DFT results

Q: What does rev-vdW-DF2 give for CHCHCHCHC on a NiSi(010) surface terminated by both Ni and Si atoms (indexed with b < a < c) (remark: the surface itself rearranges)?
A: The shortest C–Si bond length between adsorbate and surface is 1.86 Å, the shortest C–Ni bond length between adsorbate and surface is 2.05 Å, the d_max(C-C) within the adsorbate is 1.43 Å and the length of the longest C-H bond within the adsorbed species is 1.10 Å.

Q: What does rev-vdW-DF2 give for CH3CCCCH3 adsorbed on Co/Si-terminated CoSi2(110)?
A: The shortest C–Si bond length between adsorbate and surface is 1.92 Å, the shortest C–Co bond length between adsorbate and surface is 1.93 Å and the d_max(C-C) within the adsorbate is 1.52 Å.

Q: What does rev-vdW-DF2 give for adsorbed CH₃CH₂CH₂CH₂ on silicon-terminated MoSi₂(101̄1) (hexagonal polymorph)?
A: The shortest C–Si bond length between adsorbate and surface is 1.91 Å and the d_max(C-C) within the adsorbate is 1.54 Å.

Q: What does rev-vdW-DF2 give for CH₃CHCH₃ adsorbed on the Si-terminated C54 TiSi₂(111) surface?
A: The shortest C–Si bond length between adsorbate and surface is 1.94 Å and the d_max(C-C) within the adsorbate is 1.54 Å.